Simulation summary

Q: What does r2SCAN meta-GGA give for monoclinic Ge6SSe4Te (space group Cm)?
A: The volume is 24.1 Å³ per atom.

Q: What does PBE0 give for hexagonal CaMgGe (calcium magnesium germanide) (space group P-62m) (under uniaxial strain of +1.6% in the [0001] direction) (remark: doubtful: the run may have ended in a false, metastable or unconverged electronic or spin state)?
A: The onset of strong absorption (10 per μm) is 1.779 eV, the reflectance at 589 nm is 59.10 %, the refractive index at 589 nm is 6.137, the extinction coefficient at 589 nm is 3.013, the refractive index at 193 nm is 1.000 and the extinction coefficient at 193 nm is 1.950.

Task: estimate the PET-OMat-S (machine-learned potential) result for MnCr2GeS6 (space group R3) (R3 order with 38% unlike pairs).
Answer: energy of formation -0.53 eV per atom

Q: What does r2SCAN+rVV10 give for triclinic NCl (space group P-1)?
A: The energy of formation is -0.11 eV per atom.

Task: estimate the HSE06+D3(BJ) result for C2H9N4O4As (space group Cc) (at 0.5 GPa).
Answer: calculated smallest direct gap 6.457 eV

Task: estimate the MVS result for orthorhombic Fe-Pt-Pd-Ni compound Fe4PtPdNi2 (space group Cmmm) (pressure: 10 GPa).
Answer: density of states within about 0.2 eV of the Fermi level 0.564 states/eV per atom, spin polarisation near the Fermi level -55.32 % and largest spin moment on one atom 2.978 μB

Task: estimate the r2SCAN meta-GGA result for Zr3Ti2VCu2 (space group C2) (on the lattice of Zr3Ti2VPd2).
Answer: net moment 0.14 μB per atom

Task: estimate the DFT (PBEsol) result for TlSe-type In0.5Ga0.5Se (+2.4% biaxial strain parallel to (001)).
Answer: volume 25.5 Å³ per atom